- the aqueous cleavage of the Si-Si bond of SiH(OH)2-SiH3 (a cluster model of silicon) by HF2⁻, 3 further explicit waters, etchant at 1 mol/L, associative path: LC-ωPBE-D3(BJ)/SMD//B3LYP-D4 (remark: this method missed its lab check) Gibbs energy of the reactant complex relative to the separated reactants (25 °C) 13.5 kJ/mol, Gibbs energy of the first transition state relative to the separated reactants (Si-F forms, 25 °C) 53.9 kJ/mol, Gibbs energy of the first intermediate relative to the separated reactants (adduct, 25 °C) 33.1 kJ/mol, Gibbs energy of the second transition state relative to the separated reactants (Si-Si breaks, 25 °C) 77.2 kJ/mol, Gibbs energy of the second intermediate relative to the separated reactants (with the bond broken and a new group on the center, 25 °C) 52.6 kJ/mol, Gibbs energy of the third transition state relative to the separated reactants (H transfer, 25 °C) 56.5 kJ/mol
- reaction Ti(C6H6)* → Ti(cyclo[CCHCHCHCHCH])* + H* on N/Ti-terminated TiN(100): r²SCAN+rVV10//rev-vdW-DF2 (remark: the same calculation in rev-vdW-DF2 missed its lab check) activation barrier from the adsorbed reactant 1.53 eV
- tetragonal PbTiO₃ (P4mm), substitutional phosphorus impurity at the lead site, chemical potentials referenced to the elemental phases: rev-vdW-DF2 with HSE06 band edges (remark: not checked against measurements) formation energy with Fermi level in mid gap 0.66 eV, most stable charge with Fermi level in mid gap 1 e
- gaseous SrCp2, name: bis(cyclopentadienyl)strontium: ωB97M-V without VV10//ωB97X-D3(BJ) (remark: not checked against measurements) mean static electronic polarizability 20.6 Å³
- gaseous ReOF5⁻, doublet, anion of: pentafluorooxorhenium: ωB97X-D3(BJ) Hirshfeld charge on the Re atom 0.71 e, Hirshfeld charge on the O atom -0.28 e, least positive Hirshfeld charge on one F atom -0.31 e, most positive Hirshfeld charge on one F atom -0.28 e, Hirshfeld spin population on the Re atom 0.80, Hirshfeld spin population on the O atom -0.06
- gas-phase ion-pair formation e⁻ + Ta(NtBu)(OH) → Ta(NtBu)⁺ + OH⁻ + e⁻: B2GP-PLYP-D3(BJ)//ωB97X-D3(BJ) (remark: not checked against measurements; a ground state's spin is unsure) thermochemical threshold energy at 0 K 10.10 eV
- rutile TiO2 with 2 Ga for Ti and 1 O vacancy in 8 formula units, lowest arrangement found, (101) film clamped to the lattice of RuO2, space group P1, the ideal rutile cell's axes: DFT-PBEsol (remark: the same calculation in PBEsol on the r2SCAN+rVV10 structure missed its lab check; for one orientation of the dopants) optical permittivity along a 6.23, optical permittivity along b 5.98, optical permittivity along c 6.97
- single Co adatom on one pseudomorphic layer of Ag grown on Ru(0001): RPBE (remark: not checked against measurements; the added element's arrangement is assumed) hopping diffusion barrier in the easiest direction 0.030 eV
- threefold-coordinated Ge atom with one dangling bond and three Ge neighbours, near the interface between GeO₂ and Ge(001), 0.9 Å into the Ge from interface 1, total charge +1, reaction: Ge-H + H in a bond of the channel → bare Ge + H2: DFT-HSE06 (remark: one path at one site in one model; an end point may not be fully relaxed; more than one step, with one saddle converged; the reactants have a lower arrangement; not checked against measurements) forward barrier 1.01 eV
- HfNi₃ (R3̄m), r2SCAN lattice parameters and atomic positions: DFT-PBEsol product ρλ of resistivity and mean free path (constant mean free path, along a) 52.5 ×10⁻¹⁶ Ω m², product ρλ of resistivity and mean free path (constant mean free path, along c) 23.8 ×10⁻¹⁶ Ω m², product ρλ of resistivity and mean free path (constant mean free path, from the conductivity's mean over directions) 37.4 ×10⁻¹⁶ Ω m²
- amorphous Ga-Zn-O with Ga:Zn = 1:1, O atom (bonded to 1 Ga and 2 Zn; 3.19 Å from the defect) at interstitial H (charge +1; as a hydroxyl; nearest metals Zn at 2.4 Å, Zn at 2.4 Å, Zn at 2.5 Å, Ga at 2.6 Å and Ga at 2.7 Å): LAK on r²SCAN geometries (remark: such values missed their lab check; a learned potential made the glass; includes a lasting rearrangement of the glass) quadrupole coupling C_Q of ¹⁷O 5.32 MHz
- decomposition of adsorbed Ta(NH₂)Br to adsorbed Ta(NH₂) and adsorbed Br on the nitrogen-terminated (101̄1) face of ε-TaN: optB88-vdW//rev-vdW-DF2 (remark: this method puts whole depositions too far uphill) reaction energy (each species adsorbed separately) 0.14 eV
- bare TiN(100) surface relative to an amorphous Si₃N₄ surface with NH₂ and NH densities of 4.3 and 4.3 nm⁻², initial uptake of bis(cyclopentadienyl)ruthenium after the inhibitor acetic acid (100 Pa; a full layer wherever it stays), precursor partial pressure 10 Pa: transition-state theory on rev-vdW-DF2//r²SCAN+rVV10 (no better than guessing on published processes) (remark: this method missed its lab check on sticking probabilities; first steps on ideal surfaces, not a film's selectivity; one patch of a glass that a learned potential made; the limits are for a further step that takes 1 s or no time; the slab has a lower form; this approach missed its lab check on selectivity; uptake on TiN(100) may be too low) lower limit of log10 of the uptake rate on TiN(100) over that on Si3N4 (150 °C) -8.5, lower limit of log10 of the uptake rate on TiN(100) over that on Si3N4 (250 °C) -9.0, lower limit of log10 of the uptake rate on TiN(100) over that on Si3N4 (350 °C) -7.4, upper limit of log10 of the uptake rate on TiN(100) over that on Si3N4 (150 °C) -4.1, upper limit of log10 of the uptake rate on TiN(100) over that on Si3N4 (250 °C) -3.1, upper limit of log10 of the uptake rate on TiN(100) over that on Si3N4 (350 °C) -2.5
- CeO₂ (Fm3̄m), C1 (fluorite) structure, fully relaxed tensile deformation in the [110] direction: DFT-r2SCAN (remark: past the first instability in r2SCAN) volume change (at 30% tensile strain) 17.4 %, volume change (at 32.5% tensile strain) 19.5 %, volume change (at 35% tensile strain) 21.7 %
- β-Si3N4(0001) with 6.0 NH2 and 6.0 NH per nm², etch step (*N)2SiF2 + HF(g) + MeOH(g) → (*N)SiF3 + *NH + CH3OH(g) (HF breaking the Si-N back bond, with MeOH as the proton's relay; once the site has reacted with 1 HF; the site also has a dative bond to *NH2), 1.50 nm² cell: transition-state theory on rev-vdW-DF2//r²SCAN+rVV10 (remark: r2SCAN+rVV10 missed its lab check on barriers; a lower adsorbed state, with the proton already passed, may exist; a lower path may exist) log10 of the rate constant of crossing the barrier in s⁻¹ (from the adsorbed state, 25 °C) -7.9, log10 of the rate constant of crossing the barrier in s⁻¹ (from the adsorbed state, 250 °C) 0.4, log10 of the rate constant of crossing the barrier in s⁻¹ (from the adsorbed state, 600 °C) 4.9
- the gas-phase reaction YCl2(NHMe) → YCl2 + NHMe: PBE0-D3(BJ) Y-N distance to the leaving ligand in the reactant 2.091 Å, total Wiberg-Mayer bond order to the leaving ligand 1.06, relaxed force constant of the bond that breaks 270 N/m, Bader charge on the leaving ligand in the reactant -0.62 e, electronic dissociation energy to unrelaxed fragments 392 kJ/mol
- AlCl₃ on α-cristobalite SiO₂ (101) with 4.9 CH₃ groups bonded to Si per square nanometre, molecular adsorbate, areal density 0.61 nm⁻²: HSE06-D3//r²SCAN+rVV10 (remark: not checked against measurements) adsorption energy (against half a free Al2Cl6 molecule) -0.18 eV
- a-InGaZnO (In:Ga:Zn = 3:1:2), Ga atom (with a share of the trapped electrons; neighbours O at 1.88, 1.88 and 1.94 Å; nearest metal In at 2.84 Å; 1.5 Å from the defect) at an O vacancy (charge 0; the missing O was bonded to 2 In and 1 Ga; nearest metals Ga at 1.5 Å, In at 1.8 Å, In at 2.5 Å, Ga at 3.4 Å and Zn at 3.5 Å): LAK on r²SCAN geometries (remark: such values missed their lab check; a learned potential made the glass) quadrupole coupling C_Q of ⁷¹Ga -11.1 MHz, field-gradient asymmetry η 0.34
- intermediate in the aqueous oxidation of the Ge-Si bond of GeF3-SiH3 (a cluster model of SiGe) by H2O2, 3 further explicit waters, etchant at 1 mol/L, multistep oxidation; at this point: with the bond broken and nothing in its place: B3LYP-D4/C-PCM Ge-Si distance (bond to the leaving group) 5.913 Å
- the gas-phase reaction BH2(CF3) → BH + CHF3: ωB97M(2)//PBE0-D3(BJ) (remark: not checked against measurements) reaction enthalpy at 298 K 338.2 kJ/mol
- saddle-point configuration for an inward H hop at the Al-terminated RuAl(100) surface, H areal density 1.4 × 10¹⁴ cm⁻², lowest-energy subsurface site no deeper than 2.15 Å ↔ lowest-energy site at 2.15–4.3 Å depth: rev-vdW-DF2 height of H above the clean surface's top atoms -3.10 Å, distance from H to the nearest Ru 1.68 Å, distance from H to the nearest Al 1.77 Å, Bader charge of H -0.55 e
- Ga₂O₃ with an amorphous structure, Ga atom (with a share of the trapped electrons; neighbours O at 1.89, 1.92 and 2.08 Å; nearest metal Ga at 2.54 Å; 1.28 Å from the defect) at an O vacancy holding one H (charge -1; as H on metal; the missing O was bonded to 3 Ga; nearest metals Ga at 1.3 Å, Ga at 1.6 Å, Ga at 2.6 Å, Ga at 3.5 Å and Ga at 3.5 Å): r²SCAN ΔSCF (remark: not checked against measurements; a learned potential made the glass; metals trap two of the electrons, and in HSE06 such forms are almost never as stable as charge +1; without the cell's charged background, about 0.2 eV higher per unit of positive charge) core-level Ga 2p binding-energy shift (relative to its element's mean in the defect-free film) -0.40 eV
- an O vacancy near the interface of amorphous ZrO2 on amorphous SiO2, 0.3 Å into the amorphous ZrO2 from interface 1, at a site bonded to 1 Si + 1 Zr, Fermi level at the VBM of amorphous ZrO2, against O2 molecules: DFT-HSE06 (remark: one site in one model; not checked against measurements) formation energy (charge +1) 2.93 eV, formation energy (charge 0) 5.40 eV
- gaseous Si(SH)2, name: bis(sulfanyl)silicon: ωB97M-V//ωB97X-D3(BJ) (remark: not checked against measurements) vertical ionization energy 9.08 eV, adiabatic ionization energy 8.72 eV, vertical electron affinity 0.28 eV, adiabatic electron affinity 0.62 eV, anion vertical detachment energy 1.20 eV